Within r²SCAN+rVV10 with HSE06 band edges, a Rh (001)/Li2O (111) stack is found to have a Φ_Bn of 4.17 eV.

Within r²SCAN with HSE06 band edges, TiGe2 on AlAs(001) (remark: this method failed a lab check: a barrier's change between two contacts on one III–V crystal; this method failed a lab check: a barrier's change between two nitrides or other such compounds on Si or Ge) is found to have a Φ_Bn of 0.860 eV and a Φ_Bp of 1.13 eV.

monolayer MoSi2N4 on Ag(100) was studied in r²SCAN+rVV10 with HSE06 band edges (remark: this method failed a lab check: a barrier's change between two contacts, against spectra), where its Φ_Bn equals 0.114 eV and its Φ_Bp equals 2.26 eV.

Within r²SCAN+rVV10 with HSE06 band edges, tetragonal AlInAs2 (100) [zincblende (110)] covered by hexagonal MoP (10-11) (remark: this method failed a lab check: a barrier's change between two metals on one substrate) is found to have a Φ_Bn of 0.605 eV and a Φ_Bp of 0.793 eV.